CaZnPI (R3m); PBE; average electron effective mass: 0.50 m0
monoclinic MoSe7TeW3 (Cm, monoclinic), +3.38% shear strain between [001] and [010]; GFN1-xTB (tight binding) (remark: doubtful); average electron effective mass: 0.68 m0
tetragonal Ba3O9Ti2Zr (P4mm, tetragonal), at 10 GPa; vdW-DF2; average electron effective mass: 0.65 m0
trigonal Pb6S5Se (P-3m1, trigonal), +1.5% biaxial strain in the (0001) plane; PBE; average electron effective mass: 0.16 m0
rhombohedral BaHfO6Sc2 (R32, rhombohedral); PBE; average electron effective mass: 0.50 m0
trigonal GeO8SnTi2 (P3, trigonal); PBEsol (remark: doubtful); average electron effective mass: 1.95 m0
sinoite (N2OSi2), -3% biaxial strain in the (010) plane; PBE; average electron effective mass: 0.46 m0
WMoSe2Te2 (P-6m2); r²SCAN+D3(BJ); average electron effective mass: 0.64 m0
rhombohedral GeO6SnZn2 (R3, rhombohedral), +0.8% biaxial strain in the (10-10) plane; PBEsol; average electron effective mass: 0.19 m0
kochkarite (PbBi4Te7) (P-3m1), +1.6% uniaxial strain along [11-20]; PBE+D3(BJ); average electron effective mass: 0.11 m0 [experiment: PbBi4Te7 (P-3m1): electron mass 0.29 m_e (effective carrier mass, strongly degenerate n-type, plasma edge reflectivity)]
LiNbO3 (C2/m); r²SCAN+rVV10; average electron effective mass: 1.33 m0
orthorhombic Al3Ga2Sb5 (Imm2, orthorhombic); rSCAN; average electron effective mass: 0.17 m0